{"compound": "Ba4Ta2O9", "space_group": "Pnma", "system": "no spin", "method": "r²SCAN", "formation energy per atom [eV/atom]": -3.2}
{"compound": "Ga1 O4 Sb1", "space_group": "I4₁/a", "method": "r²SCAN", "formation energy per atom [eV/atom]": -1.6}
{"compound": "Sn2Ge2Sb5", "space_group": "P-3m1", "system": "no spin", "method": "r2SCAN+rVV10", "formation energy per atom [eV/atom]": 0.0}
{"compound": "Sr3WP4", "space_group": "P-421c", "method": "r²SCAN", "formation energy per atom [eV/atom]": -0.9}
{"compound": "Ga3 Lu1 O6", "space_group": "P2₁/c", "method": "r²SCAN", "formation energy per atom [eV/atom]": -2.5}
{"compound": "Ga1 Mg1 N3 Zn2", "space_group": "R3m", "method": "r²SCAN", "formation energy per atom [eV/atom]": -0.4}
{"compound": "Si1 Sn5", "space_group": "P-1", "method": "r²SCAN", "formation energy per atom [eV/atom]": 0.0}
{"compound": "Heusler Ni₂ZnGe", "method": "r²SCAN", "formation energy per atom [eV/atom]": -0.2}
{"compound": "Ge3 N4", "space_group": "P2₁/m", "method": "r²SCAN", "formation energy per atom [eV/atom]": 0.2, "observed": "Ge3 N4 (phase not stated): formation enthalpy -67 kJ/mol (298 K)"}
{"compound": "tetradymite-type Bi₂Te₂Se", "space_group": "R-3m", "method": "r2SCAN+rVV10", "formation energy per atom [eV/atom]": -0.3, "observed": "formation enthalpy -112 kJ/mol"}
{"compound": "Mn1 S4 Sc1 Zr1", "space_group": "Imma", "method": "r²SCAN", "formation energy per atom [eV/atom]": -1.7}
{"compound": "F5 Fe3 O2", "space_group": "P2₁/c", "method": "HSE", "formation energy per atom [eV/atom]": -2.3}
{"compound": "Hf2 Mo2 N1", "space_group": "P4/nmm", "method": "r²SCAN", "formation energy per atom [eV/atom]": -0.8}
{"compound": "F1 La1", "space_group": "P2₁/c", "method": "r²SCAN", "formation energy per atom [eV/atom]": -3.0}
{"compound": "BiMoO4", "space_group": "Pna21", "method": "r2SCAN+U", "formation energy per atom [eV/atom]": -1.8}
{"compound": "Sr2CaY2Fe2Nb2As2N6S", "space_group": "I4/mmm", "method": "r²SCAN", "formation energy per atom [eV/atom]": -1.4}